First-principles data

Pt6Rh2Ru [C2/m], (001) surface plane, 7.8 Å thick | PBEsol | density of states N(E) averaged over approximately E_F ± 0.2 eV 1.764 states/eV per atom
C12Nb7P2Ta7V7 [R3], two solute atoms far from each other | r²SCAN | density of states N(E) averaged over approximately E_F ± 0.4 eV 0.471 states/eV per atom
AgAuPt3 [Cm] | PBEsol | Au–neighbour distance averaged over the 12 closest atoms 2.809 Å | Ag–neighbour distance averaged over the 12 closest atoms 2.809 Å
CuGe4Zr2 [Cmcm], (001) surface plane, 5.6 Å thick | PBEsol | surface formation energy 1.75 J/m2
Hf6N2O [P-31m], neutral Hf vacancy, 27-atom cell | HSE06 | density of states N(E) averaged over approximately E_F ± 0.4 eV 0.432 states/eV per atom
YPd5Si [P4/mmm], Ni substituting for Pd (12-fold site), 1 in 20 | r²SCAN | energy of substitution 1.23 eV
AgAlCo2 [P3m1] | EAM (force field) | elastic stiffness c44 41.45 GPa | Hill-averaged Poisson ratio 0.344 | polycrystalline longitudinal sound velocity 5.049 km/s | transverse wave speed c_T in a polycrystalline solid 2.462 km/s | Debye temperature from elastic constants 341.5 K
Mn2S6Ti [P-3m1] | HSE06 | highest spin moment of any atom 3.527 Bohr magnetons
Cu2HgSeSiTe3 [Cm], (010) surface plane, 4.3 Å thick | r²SCAN (remark: doubtful: the cells may differ in a second way, such as a distortion that only some of them made, so their differences needn't come from the stated change) | calculated energy gap 0.99 eV
CuIrS2 [P21/m] | PET-OMat-S (machine-learned potential) (remark: without LO-TO splitting) | top zone-centre optical mode 430 cm^-1
ordered In0.8Ga0.2P0.8As0.2 [I-4m2], neutral indium vacancy (next to 4 P), 30 atoms/cell | DD-RSH-CAM (remark: doubtful: the moment doesn't fit the electron count, so bands are partly filled on this k-mesh) | calculated largest energy gap near the Fermi level 0.218 eV | calculated HOMO-LUMO gap 0.000 eV | net spin magnetic moment per cell 2 Bohr magnetons | highest spin moment of any atom 0.419 Bohr magnetons
Ti10PdPt [C2/m] | PBEsol | Pd–neighbour distance averaged over the 8 closest atoms 2.704 Å | Pt–neighbour distance averaged over the 8 closest atoms 2.701 Å
CuRh2Si [P4/mmm], neutral antisite rhodium on the copper sublattice, 32 atoms/cell | PBEsol | density of states N(E) averaged over approximately E_F ± 0.4 eV 0.623 states/eV per atom
Zr2Pt2AlBi [I-42d] | optB88-vdW | electron effective mass 0.74 m_0
AuNiSbSn [P3m1], (11-20) surface plane, 8.2 Å thick | optB86b-vdW (remark: doubtful: it includes the strain energy of another functional's geometry) | surface formation energy 1.01 J/m2
copper antimony disulfide (CuSbS2) [C2/c], (001) surface plane, 10.6 Å thick | LDA (remark: doubtful: it includes the strain energy of another functional's geometry) | surface formation energy 0.26 J/m2
Pb6SSe6Sn [Cm], neutral lead vacancy (site 4 of 6), 42 atoms per supercell, pure elements as reference | PBEsol | formation energy 1.77 eV
AuCl6Cs2Cu [I4/mmm], chlorine-site fluorine (next to 1 Au), 1 of 18 replaced | r²SCAN | lattice parameter along the a axis 7.182 Å | lattice constant c 10.84 Å | average distance from the dopant site to its nearest neighbor 2.010 Å | atomic volume change ΔΩ/Ω_0 -1.180 %
Mo2NbS10W2 [Cm] | r2SCAN+D3(BJ) | V/N 18.0 Å³ per atom
3C-silicon carbide [F-43m], silicon-site platinum, 1 of 16 replaced | r²SCAN | energy of substitution 5.31 eV
BiNOTh2 [I-4m2], (100) surface plane, 8.1 Å thick | r²SCAN (remark: doubtful: it includes the strain energy of another functional's geometry) | surface formation energy 1.34 J/m2
osmium tetrachloride (OsCl4) [Cmmm], osmium-site bismuth, 1 of 6 replaced | rVV10 | energy of substitution -1.51 eV
FeGe4Pt3Y2 [P-4m2], platinum-site palladium (4-fold site), 1 of 12 replaced | r2SCAN+SOC | energy of substitution 0.44 eV
Au3GaSn [P21/m] | r2SCAN+SOC | density of states N(E) averaged over approximately E_F ± 0.2 eV 0.333 states/eV per atom